Relaxed structures from a DFT study of the aqueous cleavage of the Si-N bond of Si(NHSiH3)2(OH)-NHSiH3 (a cluster model of silicon nitride) by water (helped by acetic acid); 3 further explicit waters

They can include metastable forms and fragments. Learned potentials proposed many of the starting structures.

The reactants' complex (2 C, 25 H, 3 N, 7 O and 4 Si atoms, singlet), relaxed in B3LYP-D4 in a continuum of water:
41
pbc="F F F"
O -1.274 0.908 -0.796
Si -0.212 1.057 0.467
N -0.068 2.708 0.927
Si -0.06 3.314 2.546
N 1.348 0.488 0.059
Si 2.813 1.4 0.055
N -0.877 0.153 1.763
Si -2.53 0.033 2.253
O 0.536 -1.954 -2.855
C 0.702 -3.605 1.932
C 0.294 -3.033 0.607
O -1.009 -3.026 0.409
O 1.101 -2.582 -0.206
O -0.408 2.172 -2.976
O -1.923 -1.58 -1.589
O 1.602 0.448 -3.552
H -1.024 1.392 -1.634
H -0.019 3.409 0.187
H 0.361 4.737 2.502
H -1.394 3.244 3.202
H 0.886 2.551 3.399
H 1.424 -0.492 -0.221
H 3.169 1.92 1.402
H 2.757 2.571 -0.859
H 3.901 0.499 -0.403
H -0.222 -0.465 2.243
H -3.239 1.253 1.798
H -3.232 -1.147 1.68
H -2.615 -0.073 3.732
H 0.821 -2.188 -1.943
H -0.425 -1.82 -2.731
H 0.077 -4.47 2.196
H 0.537 -2.827 2.696
H 1.764 -3.877 1.924
H -1.294 -2.507 -0.412
H 0.326 1.568 -3.266
H -1.026 2.203 -3.722
H -2.879 -1.679 -1.712
H -1.773 -0.64 -1.3
H 1.849 0.381 -4.486
H 1.236 -0.445 -3.314

The products' complex (2 C, 25 H, 3 N, 7 O and 4 Si atoms, singlet), relaxed in B3LYP-D4 in a continuum of water:
41
pbc="F F F"
O -2.247 1.835 0.767
Si -1.977 0.222 0.859
N -3.415 -0.66 1.132
Si -4.244 -1.72 0.04
N -0.825 -0.039 2.135
Si -0.563 -1.581 2.907
N 1.782 0.303 0.676
Si 3.063 1.426 1.293
O 0.304 -2.42 -1.51
C 1.713 1.843 -3.603
C 1.091 0.71 -2.816
O 0.49 1.028 -1.727
O 1.184 -0.471 -3.224
O 2.377 -2.384 0.236
O -1.419 -0.383 -0.561
O -0.274 3.248 -0.429
H -1.523 2.405 0.39
H -3.824 -0.59 2.064
H -5.501 -2.149 0.7
H -4.574 -1.044 -1.241
H -3.447 -2.93 -0.292
H -0.699 0.768 2.752
H 0.799 -1.607 3.497
H -0.674 -2.628 1.865
H -1.543 -1.868 3.986
H 1.415 0.584 -0.263
H 2.442 2.763 1.358
H 4.169 1.367 0.318
H 3.455 0.923 2.623
H 0.44 3.533 0.161
H 0.619 -1.735 -2.157
H 2.18 1.487 -4.531
H 0.943 2.594 -3.837
H 2.471 2.341 -2.977
H 2.101 -0.698 0.574
H 1.608 -2.495 -0.385
H 2.172 -2.943 1.001
H -0.712 0.127 -1.053
H -0.408 -1.95 -1.031
H 0.117 2.521 -0.981
H 0.932 0.266 1.285

An intermediate (2 C, 25 H, 3 N, 7 O and 4 Si atoms, singlet), relaxed in B3LYP-D4 in a continuum of water:
41
pbc="F F F"
O 0.372 -0.562 -0.482
Si -0.056 -0.448 1.141
N 1.186 -0.584 2.349
Si 2.349 0.621 2.771
N -1.747 -0.452 1.537
Si -2.866 0.836 1.275
N -0.121 -2.508 1.044
Si 1.206 -3.29 0.126
O -2.628 -3.205 -0.422
C 2.104 3.773 -2.4
C 1.459 2.718 -1.552
O 1.139 1.605 -1.984
O 1.253 3.071 -0.305
O 0.035 1.326 1.097
O -1.505 -1.434 -2.22
O -1.492 1.218 -3.215
H 0.638 0.268 -0.941
H 1.365 -1.491 2.774
H 3.111 1.133 1.602
H 1.753 1.801 3.454
H 3.312 -0.011 3.711
H -2.19 -1.342 1.759
H -2.643 1.998 2.177
H -2.847 1.358 -0.117
H -4.225 0.3 1.55
H -1.019 -2.773 0.598
H 1.359 -4.671 0.646
H 0.819 -3.34 -1.296
H 2.466 -2.552 0.333
H -2.335 -2.566 -1.114
H -3.363 -2.763 0.028
H 1.447 4.656 -2.437
H 3.051 4.088 -1.937
H 2.284 3.398 -3.414
H -0.183 -2.89 1.995
H 0.779 2.33 0.231
H -0.198 1.781 1.919
H -1.07 -1.971 -2.901
H -0.778 -1.167 -1.597
H -0.614 1.452 -2.86
H -1.608 0.288 -2.924

An intermediate (2 C, 25 H, 3 N, 7 O and 4 Si atoms, singlet), relaxed in B3LYP-D4 in a continuum of water:
41
pbc="F F F"
O 0.175 -1.77 -1.421
Si 0.977 -1.249 -0.077
N 0.566 -1.772 1.517
Si -0.45 -0.967 2.665
N 2.393 -0.247 -0.268
Si 3.604 0.031 0.931
N 2.137 -2.901 -0.324
Si 3.326 -2.767 -1.672
O -1.577 3.87 1.536
C -3.985 0.649 -2.561
C -2.693 0.165 -1.941
O -2.475 0.497 -0.723
O -1.885 -0.521 -2.612
O -0.13 0.222 0.111
O -3.718 2.412 0.678
O 0.687 2.598 0.768
H -0.567 -1.235 -1.811
H 0.942 -2.658 1.849
H -0.431 -1.805 3.894
H -1.864 -0.839 2.228
H 0.035 0.387 3.03
H 1.511 -3.702 -0.467
H 3.968 -1.269 1.548
H 4.803 0.634 0.297
H 3.17 0.942 2.028
H 2.644 -3.112 0.544
H 4.575 -2.21 -1.122
H 2.773 -1.944 -2.76
H 3.572 -4.145 -2.163
H -1.645 4.756 1.15
H -2.373 3.379 1.204
H -4.126 0.239 -3.569
H -3.965 1.75 -2.614
H -4.833 0.369 -1.919
H 1.258 2.543 1.549
H -1.11 0.297 -0.239
H 0.222 1.137 0.364
H -4.313 2.906 0.095
H -3.329 1.695 0.108
H 2.257 0.546 -0.898
H -0.125 3.089 1.066
